Cr2InMnO6 in P1, No. 1
functional: r2SCAN+U shifted to the HSE06 gap
n at 589 nm along the indicatrix axis 57° from the crystallographic c axis: 2.20
n at 589 nm along the indicatrix axis 48° from the crystallographic c axis: 2.34
refractive index at 589 nm in a direction 28° from the b axis: 2.36

C6H12CaN4O9S2 in P-1, No. 2
functional: r2SCAN+rVV10 shifted to the HSE06 gap
zero-frequency electronic refractive index: 1.66
high-frequency relative permittivity: 2.76
optical constant n at 589 nm: 1.68
long-wavelength Δn: 0.174
birefringence Δn at 589 nm: 0.189
Abbe value: 46

Au4Nb5Pd in P4/mmm, No. 123
functional: r2SCAN meta-GGA
distance between nearest gold atoms: 2.85 Å
distance between nearest niobium atoms: 2.85 Å
Nb–Pd nearest-neighbor distance: 2.85 Å

Hf3AuCN in P-3m1
functional: r2SCAN meta-GGA
N_5d(EF) of Hf in states/(eV·Hf atom): 0.38
N_5d(EF) of Au in states/(eV·Au atom): 0.081
N_2p(EF) of C in states/(eV·C atom): 0.070
N_2p(EF) of N in states/(eV·N atom): 0.085

Hf6RuTe2 in P-62m, No. 189
functional: r2SCAN meta-GGA
Vzz at the Ru nucleus: 16.5 ×10²¹ V/m²
asymmetry parameter of the electric field gradient at Ru: 0.00
absolute value of the nuclear quadrupole coupling constant of ruthenium: 184 MHz
position of the highest-frequency peak in the ruthenium NQR spectrum: 55.1 MHz
Vzz at the Te nucleus: -11.2 ×10²¹ V/m²
asymmetry parameter of the electric field gradient at Te: 0.00

AgBaErSe3 in Cmcm, No. 63
functional: HSE06 hybrid DFT
remark: 4f levels left out
calculated smallest valence-to-conduction band separation at the same k-point: 2.35 eV

C8Re3U5 in P4/mbm, No. 127
functional: r2SCAN meta-GGA
ħω_p (intraband, unscreened): 1.74 eV
smallest principal value of unscreened ħω_p: 1.59 eV
energy of the lowest plasmon mode: 18.17 eV
αs (opaque sample): 47 %
luminous transmittance of a 10 nm thick film: 25 %
spectral extent of optical hyperbolicity: 0.00 eV

Cr3S5Tl in C2/m, No. 12
functional: r2SCAN meta-GGA
normalized first moment of the occupied S 3p projected density of states about the VBM: -3.31 eV

Cs2F7Np2O4P in P2_1/c, No. 14
functional: r2SCAN+U
spontaneous magnetization: 0.27 T

KNaO7S2 in P-1, No. 2
functional: r2SCAN meta-GGA
electron density-of-states effective mass: 0.59 m₀
effective conduction band density of states (300 K): 1.1e+19 per cm³
energy difference between the first and second conduction bands: 1.14 eV
hole effective mass mh*: 20 m₀
hole DOS mass mdh: 14 m₀
effective valence band density of states (300 K): 1.3e+21 per cm³

C10H18Cl4CoN2O2 in P-1, No. 2
functional: HSE06 hybrid DFT
calculated smallest valence-to-conduction band separation at the same k-point: 4.58 eV

Tl2CoBr4 in P21/m
functional: r2SCAN+U+rVV10
elastic stiffness constant C46: -2.0 GPa

Ni2Pt6Rh in C2/m, No. 12
functional: r2SCAN meta-GGA
mean Ni Bader volume: 10.3 Å3
mean Rh Bader volume: 14.0 Å3
mean Pt Bader volume: 15.9 Å3

KO5PbV in C2/c, No. 15
functional: r2SCAN meta-GGA
splitting of the top two valence bands: 0.03 eV

CuAl2Si2O7F2 in Pnma
functional: r2SCAN shifted to the HSE06 gap
E_onset (direct absorption, α = 1/μm): 4.68 eV
calculated excess of the optical onset over the energy gap: 0.03 eV
E_onset (direct absorption, α = 10/μm): 4.72 eV
linear absorption coefficient (direct transitions, 589 nm): 0.00 per μm
ideal solar conversion efficiency of a 0.5 micron thick PV cell without phonon-assisted absorption: 0.0 %

IrPd3V2 in Pmm2, No. 25
functional: r2SCAN meta-GGA
elastic stiffness constant C44: 120 GPa
elastic stiffness constant C55: 45.5 GPa
elastic stiffness constant C66: 127 GPa

Ba3Mg2Ag4Zn2 in P-3m1
functional: r2SCAN meta-GGA
elastic stiffness constant C11: 45.0 GPa
elastic stiffness constant C12: 35.7 GPa
elastic stiffness constant C13: 24.7 GPa
elastic stiffness constant C33: 39.6 GPa
elastic stiffness constant C44: 9.2 GPa
elastic stiffness constant C14: 0.6 GPa

CaCl6Cu2K in P-1, No. 2
functional: r2SCAN+U+rVV10
ΔHf: -1.56 eV atom⁻¹

InLa2Se5Zn in Cmc2_1, No. 36
functional: r2SCAN+rVV10
average Bader charge of La: 1.83 e
average Bader charge of Zn: 0.75 e
average Bader charge of In: 0.91 e
average Bader charge of Se: -1.06 e

Al2Hf6N in Fm-3m, No. 225
functional: r2SCAN meta-GGA
remark: metallic, and in good metals electrons carry most of the heat
electron thermal conductivity ke at room temperature (WF law): 3.2 W/(m K)
B/G: 2.79
compressional wave velocity: 4.24 km/s
transverse sound velocity: 2.09 km/s
mean sound velocity vm: 2.34 km/s
Debye temperature θD: 263 K
κL,min: 0.67 W/(m K)

Cl4CsMnNa in P2_1/m, No. 11
functional: r2SCAN+U+rVV10
ΔHf: -1.92 eV atom⁻¹

TiVMnN in I4mm
functional: r2SCAN meta-GGA
ħω_p (intraband, unscreened): 3.55 eV
smallest principal value of unscreened ħω_p: 2.44 eV
energy of the lowest plasmon mode: 11.95 eV
αs (opaque sample): 47 %
luminous transmittance of a 10 nm thick film: 22 %
spectral extent of optical hyperbolicity: 0.03 eV

AgAu4Pd4 in I4/mmm, No. 139
functional: r2SCAN meta-GGA
ħω_p: 5.82 eV
vF,rms: 6.88 ×10⁵ m/s
resistivity–mean free path product (ρλ): 11.4 ×10⁻¹⁶ Ω m²
smallest principal plasma frequency: 5.75 eV
maximum plasma frequency: 5.86 eV
ρλ product along the best axis: 11.4 ×10⁻¹⁶ Ω m²

SrIn2 in P63/mmc
functional: r2SCAN meta-GGA
N_4d(EF) of Sr in states/(eV·Sr atom): 0.12
N_5s(EF) of In in states/(eV·In atom): 0.015
N_5p(EF) of In in states/(eV·In atom): 0.072

AsLaNRu in P4/nmm, No. 129
functional: r2SCAN meta-GGA
N_5d(EF) of La in states/(eV·La atom): 0.33
N_4f(EF) of La in states/(eV·La atom): 0.072
N_4d(EF) of Ru in states/(eV·Ru atom): 0.52
N_4s(EF) of As in states/(eV·As atom): 0.040
N_4p(EF) of As in states/(eV·As atom): 0.088
N_2p(EF) of N in states/(eV·N atom): 0.11

HN2P in P2/c, No. 13
functional: r2SCAN meta-GGA
phosphorus 3p occupation number per atom: 1.5
normalized first moment of the occupied P 3p projected density of states about the VBM: -7.02 eV
nitrogen 2p occupation number per atom: 4.4
normalized first moment of the occupied N 2p projected density of states about the VBM: -3.98 eV
hydrogen 1s occupation number per atom: 0.4
normalized first moment of the occupied H 1s projected density of states about the VBM: -7.44 eV

AuC2GaHf4 in P-6m2, No. 187
functional: r2SCAN meta-GGA
interband imaginary permittivity ε″ at 3 eV: 12
interband imaginary permittivity ε″ at 5 eV: 8.1

TiCuSb in I4/mmm
functional: r2SCAN meta-GGA
V/N: 17.2 Å^3/atom

AlNiZr2 in P2_1/m, No. 11
functional: r2SCAN meta-GGA
ΔHf: -0.45 eV atom⁻¹

layered monoclinic GeSe2
functional: r2SCAN+rVV10
elastic stiffness constant C11: 45.2 GPa
elastic stiffness constant C12: 6.3 GPa
elastic stiffness constant C13: 3.7 GPa
elastic stiffness constant C22: 48.8 GPa
elastic stiffness constant C23: 5.4 GPa
elastic stiffness constant C33: 17.3 GPa

Cd3In2Br8 in C2/m
functional: HSE06 hybrid DFT
calculated band gap Eg: 3.04 eV

La2Ni4PSb3 in P-4m2, No. 115
functional: r2SCAN meta-GGA
DOS at the Fermi level (SOC included): 0.38 per eV per atom